Calculated properties

* InAuPdHf (Imm2): HSE06 hybrid DFT mean density of states in a window of roughly ±0.4 eV centred on E_F 0.332 states/eV per atom
* ScAlB4 (P6/mmm), 1 + 1 superlattice: DFT-LDA mean density of states in a window of roughly ±0.4 eV centred on E_F 0.196 states/eV per atom
* SrCaLa4In2N2 (I4/mmm): HISS mean density of states in a window of roughly ±0.4 eV centred on E_F 0.280 states/eV per atom, shear modulus (VRH average) 48.23 GPa, Young's modulus (Voigt–Reuss–Hill average) 116.5 GPa, highest Gamma-point phonon wavenumber of the calculated cell 393.7 1/cm, ν_VRH 0.208, polycrystalline longitudinal sound velocity 4.741 km s⁻¹
* Ga6CdZn2Hf3 (C2/m): HSE06 hybrid DFT mean density of states in a window of roughly ±0.4 eV centred on E_F 0.245 states/eV per atom, energy of mixing ΔE_mix (reference states: HfZnGa2 and HfCdGa2, both in space group P4/mmm) 8.910 meV/atom
* BiRhMn (F-43m): r2SCAN+rVV10 mean density of states in a window of roughly ±0.4 eV centred on E_F 0.630 states/eV per atom, spin polarization around the Fermi energy 0.49 %, largest on-site spin moment 4.130 μ_B
* TiZrGe (P4/nmm): DFT-LDA mean density of states in a window of roughly ±0.4 eV centred on E_F 0.808 states/eV per atom
* ThCr2Si2-type Ir2GdSi2, biaxial ε_∥ = -1%, (001) plane: HSE06 hybrid DFT mean density of states in a window of roughly ±0.4 eV centred on E_F 0.245 states/eV per atom, largest on-site spin moment 7.146 μ_B, strain energy 4.491 meV/atom, avg. in-plane stress (+ = tension) -4.405 GPa
* In2GeSTe2 (Fmm2): HSE06 hybrid DFT mean density of states in a window of roughly ±0.4 eV centred on E_F 0.355 states/eV per atom
* ordered Pd2Si0.75Ge0.25 (I4mm): HSE06 hybrid DFT mean density of states in a window of roughly ±0.4 eV centred on E_F 0.128 states/eV per atom, energy of mixing ΔE_mix (reference states: Pd2Si and Pd2Ge, both in space group P4/nmm) 3.055 meV/atom
* Al2CuSrSi (C2): r2SCAN+D3(BJ)-ATM mean density of states in a window of roughly ±0.4 eV centred on E_F 0.217 states/eV per atom
* Hf3Cu2Ag (Cmm2): r2SCAN+rVV10+SOC mean density of states in a window of roughly ±0.4 eV centred on E_F 0.502 states/eV per atom
* Pd2Ti (Fmmm): HSE06 hybrid DFT mean density of states in a window of roughly ±0.4 eV centred on E_F 0.430 states/eV per atom, highest Gamma-point phonon wavenumber of the calculated cell 262.6 1/cm